DFT results

Within LDA on r2SCAN+rVV10 geometries, V_O at the 180° (100) domain wall in orthorhombic Pca2_1 HfO2 (tetragonal mode preserved across the wall, polar layers in registry, charge state +2, defect at (0.25, 0.75, 0.25) in the nonpolar parent cell, 3-fold coordinated O site, one defect per 51 Å² of wall) (remark: not checked against measurements; the defect changes its form as the wall passes; a layer can be half reversed, so the wall's places are only nominal; the wall slides freely from some places; the fixed cell favours places midway through a step; the wall is held partway through a step, so it depends on the defects' spacing; uncorrected for its images' field, which can attract the wall) is found to have a defect binding energy at the domain wall, where positive values favour binding of 0.649 eV.
a vacancy of O at the 180° domain wall on (110) in polar orthorhombic (Pca21) Hf0.5Zr0.5O2 (with the tetragonal pattern reversed and the polar layers in register, cations ordered in planes that alternate along c, charge 0, defect at (0.25, 0.25, 0.25) of the non-polar parent's cell, 4-fold O site, one defect per 74 Å² of wall) was studied in PBEsol on r2SCAN+rVV10 geometries (remark: not checked against measurements), where its defect binding energy at the domain wall, where positive values favour binding equals 0.050 eV and its absolute difference in defect energy between the two domains equals 0.033 eV.
Mg replacing Zn at the 180° (21-30) DW in wurtzite-phase ZnO (IDB* wall with one kink per 2.5 unit cells, moving by kink propagation, q = 0, wall area per defect 89 Å²) was studied in r2SCAN+rVV10 (remark: not checked against measurements), where its defect binding energy at the domain wall, where positive values favour binding equals 0.018 eV and its absolute difference in defect energy between the two domains equals 0.000 eV.
Y-for-Hf substitution at the (110)-plane 180° ferroelectric domain wall in o-phase (Pca2_1) HfO2 (with the tetragonal pattern reversed and the polar layers in register, charge -1, defect at (0, 0, 0) of the non-polar parent's cell, one defect per 73 Å² of wall) was studied in PBEsol on r2SCAN+rVV10 geometries (remark: not checked against measurements; uncorrected for its images' field, which can attract the wall), where its defect binding energy at the domain wall, where positive values favour binding equals 0.044 eV and its absolute difference in defect energy between the two domains equals 0.001 eV.
Mg in place of Ga paired with Hf in place of Ga at the 180° domain wall on (10-10) in wurtzite GaN (the zigzag inversion boundary IDB*, charge 0, defect at (0.333, 0.667, 0) and (-0.667, -0.333, 0) of the non-polar parent's cell, one defect per 99 Å² of wall) was studied in HSE06 on r2SCAN+rVV10 geometries (remark: not checked against measurements), where its defect binding energy at the domain wall, where positive values favour binding equals 0.149 eV and its absolute difference in defect energy between the two domains equals 0.000 eV.
tetragonal PbTiO3 with K replacing Pb at the 180° domain wall on (100) (a and b fixed to the SrTiO3 lattice, q = -1, defect site (0, 0, 0) in the paraelectric reference cell, 65 Å² of wall per defect) was studied in LDA on r2SCAN+rVV10 geometries (remark: not checked against measurements; uncorrected for its images' field, which can attract the wall), where its defect binding energy at the domain wall, where positive values favour binding equals 0.171 eV and its absolute difference in defect energy between the two domains equals 0.001 eV.
Within PBEsol on r2SCAN+rVV10 geometries, sodium substituted for lead at the head-to-tail 90° (101) domain boundary in tetragonal PbTiO3 (charge: -1, defect position (nonpolar parent cell): (0, 0, 0), domain-wall area per defect: 89 Å²) (remark: not checked against measurements; the periodic cell distorts the wall's potential step; uncorrected for its images' field, which can attract the wall) is found to have a defect binding energy at the domain wall, where positive values favour binding of 0.035 eV and an absolute difference in defect energy between the two domains of 0.000 eV.
O replacing N at the 180° (10-10) DW in wurtzite-phase GaN (zigzag inversion domain boundary (IDB*), charge state q = +1, one defect per 99 Å² of wall) was studied in r2SCAN+rVV10 (remark: not checked against measurements; uncorrected for its images' field, which can attract the wall), where its defect binding energy at the domain wall, where positive values favour binding equals 0.196 eV and its absolute difference in defect energy between the two domains equals 0.000 eV.
Within r2SCAN on r2SCAN+rVV10 geometries, Hf replacing Al at the 180° (10-10) DW in wurtzite-phase AlN (zigzag IDB*, εxx = εyy = +2% with z along the polar axis, charge q = +1, 1 defect per 93 Å² of domain wall) (remark: not checked against measurements; uncorrected for its images' field, which can attract the wall) is found to have a defect binding energy at the domain wall, where positive values favour binding of 0.062 eV and an absolute difference in defect energy between the two domains of 0.000 eV.
Si-for-Zr substitution at the (010)-plane 180° ferroelectric domain wall in o-phase (Pca2_1) ZrO2 (sign-flipped tetragonal distortion, zero polar-layer shift, Pbca-like at the wall, q = 0, defect at x = 0, y = 0, z = 0 of the nonpolar parent cell, areal density 1/(54 Å²) on the wall) was studied in HSE06 on r2SCAN+rVV10 geometries (remark: not checked against measurements), where its defect binding energy at the domain wall, where positive values favour binding equals 0.012 eV and its absolute difference in defect energy between the two domains equals 0.000 eV.
Si in place of Hf at the 180° domain wall on (010) in polar orthorhombic (Pca21) Hf0.5Zr0.5O2 (with the tetragonal pattern kept and the polar layers in register, cations ordered in planes that alternate along c, charge 0, defect at (0, 0, 0) of the non-polar parent's cell, one defect per 53 Å² of wall) was studied in HSE06 on r2SCAN+rVV10 geometries (remark: not checked against measurements; the defect partly reverses its neighbours), where its defect binding energy at the domain wall, where positive values favour binding equals 0.847 eV and its absolute difference in defect energy between the two domains equals 0.001 eV.
a proton bound to O at the 180° domain wall on (11-20) in R3c LiNbO3 (Y wall, defect charged +1, at (0.875, 0.25, 0.625) of the rhombohedral cell of the unpolarized parent, 82 Å² of wall for each defect) was studied in PBEsol on r2SCAN+rVV10 geometries (remark: not checked against measurements; uncorrected for its images' field, which can attract the wall), where its defect binding energy at the domain wall, where positive values favour binding equals 0.036 eV and its absolute difference in defect energy between the two domains equals 0.002 eV.
Within LDA on r2SCAN+rVV10 geometries, wurtzite AlN with an aluminum vacancy at a 180° domain wall on the (10-10) plane (zigzag inversion domain boundary (IDB*), charge state q = -3, one defect per 185 Å² of wall) (remark: not checked against measurements; uncorrected for its images' field, which can attract the wall) is found to have a defect binding energy at the domain wall, where positive values favour binding of 0.708 eV and an absolute difference in defect energy between the two domains of 0.000 eV.
As replacing N at the 180° (11-20) DW in wurtzite-phase AlN (armchair-type inversion boundary, defect charge 0, wall area per defect 107 Å²) was studied in r2SCAN+rVV10 (remark: not checked against measurements), where its defect binding energy at the domain wall, where positive values favour binding equals 0.034 eV and its absolute difference in defect energy between the two domains equals 0.000 eV.
Within PBEsol on r2SCAN+rVV10 geometries, B in place of Al paired with Sc in place of Al at the 180° domain wall on (21-30) in wurtzite AlN (an IDB* with a kink every 2½ cells, whose step moves those kinks, charge 0, defect at (0.333, 0.667, 0) and (-0.333, 0.333, -0.5) of the non-polar parent's cell, one defect per 82 Å² of wall) (remark: not checked against measurements) is found to have a defect binding energy at the domain wall, where positive values favour binding of 0.151 eV and an absolute difference in defect energy between the two domains of 0.083 eV.
Within r2SCAN+rVV10, Y-for-Hf substitution at the (110)-plane 180° ferroelectric domain wall in o-phase (Pca2_1) Hf0.5Zr0.5O2 (with the tetragonal pattern reversed and the polar layers in register, cations ordered in planes that alternate along c, charge -1, defect at (0, 0, 0) of the non-polar parent's cell, one defect per 74 Å² of wall) (remark: not checked against measurements; uncorrected for its images' field, which can attract the wall) is found to have a defect binding energy at the domain wall, where positive values favour binding of 0.044 eV and an absolute difference in defect energy between the two domains of 0.001 eV.